| formula | symmetry | functional | remark | result |
|---|---|---|---|---|
| Pd4B | C2/c, #15 | DFT-r2SCAN | - | formation energy from the elements -0.2 eV atom⁻¹ |
| Cu3O3F | P-1, #2 | DFT-r2SCAN | - | magnetic moment per atom 0.0 μB/atom |
| Pb7TeBr12 | R-3, #148 | r2SCAN+rVV10 | - | average volume per atom 38 A^3/atom |
| MnCuO3F | Imma, #74 | r2SCAN+U | - | magnetic moment per atom 0.0 μB/atom |
| C16H21ClNRu | P-1, #2 | r2SCAN+rVV10 shifted to the HSE06 gap | - | calculated onset–gap separation (E_onset − E_gap) 0.03 eV; direct optical absorption onset E_onset at 10 μm⁻¹ 2.74 eV; η_max of an ideal 0.5 μm thick solar cell (direct transitions only) 7.0 % |
| CrMn5O8 | C2/m, #12 | DFT-r2SCAN | - | average chromium spin moment with its induced spin polarisation included 2.86 μB |
| UPbK2Br8 | P2/m, #10 | DFT-HSE06 | - | calculated direct gap E_g^dir 2.58 eV |
| SbTe | Imm2, #44 | r2SCAN+rVV10 | metallic, and in good metals electrons carry most of the heat | B/G 2.20; v_l 2.73 km s⁻¹; transverse wave speed c_T 1.45 km s⁻¹; average sound speed v_avg 1.62 km s⁻¹; θ_Debye 150 K; κ_L,min 0.30 W m-1 K-1 |
| PbB2S4 | Cccm | r2SCAN+SOC | - | VB spin splitting 0.00 meV; VB spin-splitting coefficient α 0.00 eV Å; conduction-band spin splitting Δ_c 0.00 meV; spin-splitting parameter α of the conduction band 0.00 eV Å |
| K2Fr3H5 | C2/m, #12 | r2SCAN+SOC | - | VB spin splitting 0.00 meV; VB spin-splitting coefficient α 0.00 eV Å; conduction-band spin splitting Δ_c 0.00 meV; spin-splitting parameter α of the conduction band 0.00 eV Å |
| Sn4PtIrCa2 | Amm2, #38 | DFT-r2SCAN | - | mean Bader atomic volume of calcium 14.1 Å^3; mean Bader atomic volume of iridium 26.4 Å^3; mean Bader atomic volume of platinum 26.7 Å^3; mean Bader atomic volume of tin 24.9 Å^3 |
| Ag2Y3 | I4/mmm, #139 | DFT-r2SCAN | - | volume scaling exponent of the magnetic moment -0.35; inverse volume compressibility 61.3 GPa |